DFT results

At the GGA-PBEsol level, TaC [P63/mmc, no. 194] shows a shear modulus of 229 GPa and a Young's modulus of 562 GPa. Experiment gives TaC (B1, Fm-3m) a shear modulus of 220 GPa (300 K). Experiment gives TaC (Fm-3m) a Young's modulus of 560 GPa.

According to r²SCAN+rVV10, K2BaMo2O8 [R-3m] has a shear modulus of 19 GPa and a Young's modulus of 49 GPa.